{"formula": "FePd2Zn", "sg": "P4/mmm", "xc": "r2SCAN", "electronic DOS at the Fermi energy [per eV per atom]": 0.45}
{"formula": "Ba2Pt4Sn3Bi", "sg": "#115", "xc": "r2SCAN", "electronic DOS at the Fermi energy [per eV per atom]": 0.53}
{"formula": "MnFe2", "sg": "#63", "xc": "r2SCAN", "electronic DOS at the Fermi energy [per eV per atom]": 0.61}
{"formula": "Y3Au", "sg": "#63", "xc": "r2SCAN", "electronic DOS at the Fermi energy [per eV per atom]": 0.85}
{"formula": "Cu2ZnGaS4", "sg": "#121", "xc": "r2SCAN", "electronic DOS at the Fermi energy [per eV per atom]": 0.64}
{"formula": "La2RuAl", "sg": "#8", "xc": "r2SCAN", "electronic DOS at the Fermi energy [per eV per atom]": 0.80}
{"formula": "Sr2CaAg2Al7", "sg": "#166", "xc": "r2SCAN", "electronic DOS at the Fermi energy [per eV per atom]": 0.42}
{"formula": "Rh2AuSi4", "sg": "#166", "xc": "r2SCAN", "electronic DOS at the Fermi energy [per eV per atom]": 0.32}
{"formula": "Mg2Pt5Ge", "sg": "#55", "xc": "r2SCAN", "electronic DOS at the Fermi energy [per eV per atom]": 0.12}
{"formula": "KZn3(CO3)4", "sg": "#155", "xc": "r2SCAN", "electronic DOS at the Fermi energy [per eV per atom]": 0.28}
{"formula": "Ca4InGe3", "sg": "Pmm2", "xc": "r2SCAN", "electronic DOS at the Fermi energy [per eV per atom]": 0.20}
{"formula": "Sr2In3Bi3", "sg": "#47", "xc": "r2SCAN+rVV10", "electronic DOS at the Fermi energy [per eV per atom]": 0.37}
{"formula": "Ba2NiO4", "sg": "#139", "xc": "r2SCAN+U", "electronic DOS at the Fermi energy [per eV per atom]": 0.48}
{"formula": "CeEuAu2", "sg": "P21/m", "xc": "r2SCAN", "electronic DOS at the Fermi energy [per eV per atom]": 0.86}
{"formula": "Ta2Ru5AlB2", "sg": "#127", "xc": "r2SCAN", "electronic DOS at the Fermi energy [per eV per atom]": 0.38}
{"formula": "Co5Ni3", "sg": "#65", "xc": "r2SCAN", "electronic DOS at the Fermi energy [per eV per atom]": 0.85}